Computed values

* hexagonal HfB2, uniaxial strain ∥ [1-100]: +3%: DFT (LDA) DOS near EF (about ±0.2 eV) 0.109 states/eV per atom